Calculated properties

Ti-Ni-Cu compound Ti₃Ni₂Cu₃ (P6̄2m); r²SCAN; plasma frequency ω_p: 2.91 eV; √⟨v_F²⟩: 2.89 ×10⁵ m/s; product of resistivity and mean free path: 19.4 ×10⁻¹⁶ Ω m²; lowest Drude plasma frequency: 1.77 eV; largest intraband plasma frequency: 4.38 eV; ρλ along the most favorable axis: 10.6 ×10⁻¹⁶ Ω m²
magnesium manganese ruthenium arsenide (MgMn₃Ru₃As₄) (P6̄m2); r²SCAN; plasma frequency ω_p: 2.78 eV; √⟨v_F²⟩: 3.75 ×10⁵ m/s; product of resistivity and mean free path: 25.6 ×10⁻¹⁶ Ω m²; lowest Drude plasma frequency: 1.98 eV; largest intraband plasma frequency: 3.91 eV; ρλ along the most favorable axis: 13.7 ×10⁻¹⁶ Ω m²
Rb-Au-Tl compound Rb₂Au₃Tl (Pmma); r²SCAN; plasma frequency ω_p: 1.82 eV; √⟨v_F²⟩: 6.56 ×10⁵ m/s; product of resistivity and mean free path: 101 ×10⁻¹⁶ Ω m²; lowest Drude plasma frequency: 1.46 eV; largest intraband plasma frequency: 2.34 eV; ρλ along the most favorable axis: 68.4 ×10⁻¹⁶ Ω m²
europium ruthenium osmium phosphide (EuRuOsP₂) (I4̄m2); r²SCAN; plasma frequency ω_p: 3.62 eV; √⟨v_F²⟩: 4.48 ×10⁵ m/s; product of resistivity and mean free path: 17.9 ×10⁻¹⁶ Ω m²; lowest Drude plasma frequency: 3.53 eV; largest intraband plasma frequency: 3.80 eV; ρλ along the most favorable axis: 16.0 ×10⁻¹⁶ Ω m²